crystal	space group	system	functional	remark	result
BiSnO2Cl	I4mm	-	ensemble Monte Carlo (on r2SCAN's valleys corrected by HSE06)	-	mean velocity of electrons over their first 50 nm at 100 kV/cm 1.00 10⁷ cm/s; drift velocity of electrons at 100 kV/cm 1.06 10⁷ cm/s
LiRhAl3	Cmcm	-	r2SCAN+rVV10	-	volume 14 Å³ per atom
AgMgVO4	Pnma	-	DD-r2SCANH with spin-orbit coupling	-	excess of the least direct gap over the band gap by DD-r2SCANH 0.12 eV
Hf3TaRu4	P4/mmm	-	r2SCAN	-	width of the hyperbolic range of photon energy 0.00 eV; chroma C* 1; lightness L* 75.5; redness a* 0.00; yellowness b* -1; least plasma energy over polarisations 3.29 eV
Li₂Pt₂Sn	No. 2	(1-10) surface	r2SCAN+rVV10	-	work function 2.9 eV
Ti₈C₂N₃	No. 166	double counting: following, bands: r2scan, kelvin: 600, wavelength: 5000	r2SCAN+DMFT at 600 K with no U on the anions, paramagnetic, from the conductivity under 0.5 eV	-	plasma energy of the conductivity under 0.5 eV by DMFT 3.67 eV
HgZnS₂	No. 160	-	HSE06+D3	-	electronic permittivity 6.27; lowest optical vibration at Γ 39 cm⁻¹; highest vibration at Γ, with the longitudinal shift 353 cm⁻¹
SbTe₂Se₆	No. 12	-	Eliashberg theory (on r2SCAN's linear response, with PBEsol's spin-orbit correction)	-	London penetration depth without defects in r2SCAN, with any correction for spin-orbit coupling 151 nm; coherence length without defects in r2SCAN, with any correction for spin-orbit coupling 58 nm; product of λ and the phonons' mean square energy in r2SCAN, with any correction for spin-orbit coupling 68 meV²; logarithmic mean energy of the phonons that couple in r2SCAN, with any correction for spin-orbit coupling 7.0 meV
Ge₄As₂Te₇	No. 166	-	r2SCAN+D4, harmonic	-	lowest optical phonon at Γ (negative if imaginary) by r2SCAN -89 cm⁻¹; highest phonon at Γ without the LO shift by r2SCAN 190 cm⁻¹; lowest phonon among the waves that double the cell (negative if imaginary) by r2SCAN -77 cm⁻¹; most imaginary phonon (negative, or 0 if there is none) by r2SCAN -89 cm⁻¹; top of the phonon spectrum by r2SCAN 190 cm⁻¹
NiAsO₃	No. 162	temperature: 300	Boltzmann equation in r2SCAN+U	-	mean width of the phonons, as a share of their frequency, in r2SCAN+U at 300 K 1.4 %; share of the lattice thermal conductivity that is tunnelling between modes at 300 K by the Boltzmann equation in r2SCAN+U 1.00 %
CeHf₇O₁₆	No. 1	-	the Bethe-Salpeter equation for an X-ray absorption spectrum (on r2SCAN's bands)	at one of O's 16 sites	cross-section at the first peak of the O K edge by the Bethe-Salpeter equation 0.88 Mb
Al₂Si₂O₇	No. 15	-	HSE06	-	lattice thermal conductivity in its best direction at 300 K by the Boltzmann equation in HSE06 23.93 W/(m K)
ScCoSi	No. 62	-	r2SCAN+rVV10	-	volume 14 Å³ per atom
Tl₂Nb₃Cl₉	No. 12	-	r2SCAN+rVV10	-	net moment 0.0 μB per atom
Li₃AuO₃	No. 136	-	a fit to the RPA's screening (on r2SCAN's bands)	-	inverse range of the screening 1.32 Å⁻¹
V₂SiO₅	No. 141	-	r2SCAN	without scattering by spins	lattice thermal conductivity along a at 300 K by the Boltzmann equation in r2SCAN 11.29 W/(m K); lattice thermal conductivity along b at 300 K by the Boltzmann equation in r2SCAN 11.29 W/(m K); lattice thermal conductivity along c at 300 K by the Boltzmann equation in r2SCAN 5.41 W/(m K); mean lattice thermal conductivity with one isotope of each element at 300 K by the Boltzmann equation in r2SCAN 9.34 W/(m K); lattice thermal conductivity in its best direction at 300 K by the Boltzmann equation in r2SCAN 11.29 W/(m K)
CdZn₃Te₄	No. 215	-	r2SCAN	-	bulk modulus 47 GPa
MnTaO₄	No. 2	-	r2SCAN+U	without scattering by spins	lattice thermal conductivity along a at 300 K by the Boltzmann equation in r2SCAN+U 8.36 W/(m K); lattice thermal conductivity along b at 300 K by the Boltzmann equation in r2SCAN+U 10.14 W/(m K); lattice thermal conductivity along c at 300 K by the Boltzmann equation in r2SCAN+U 6.64 W/(m K); lattice thermal conductivity in its best direction at 300 K by the Boltzmann equation in r2SCAN+U 11.04 W/(m K); mean lattice thermal conductivity with one isotope of each element at 300 K by the Boltzmann equation in r2SCAN+U 8.51 W/(m K)
Sc₃SnB	No. 221	-	PBEsol	-	resistivity at 300 K 58 μΩ cm
Zr₂TcRu	No. 225	-	isotropic Eliashberg theory in r2SCAN	-	superconducting temperature by isotropic Eliashberg theory 0.0 K
Sr3Sb2Te2S4	R-3m	-	HSE06 with spin-orbit coupling, on the junction's k-mesh	-	calculated band gap of the junction's crystal, with spin-orbit coupling 1.02 eV
LaB₂C₂	No. 127	(001) surface	r2SCAN	-	surface energy 1.5 J/m²
Ag₃Hg₂In₃Te₈	No. 81	-	r2SCANh	-	energy of formation -0.4 eV per atom
lithium chlorosulfonate	No. 12	-	r2SCANh	-	static permittivity 4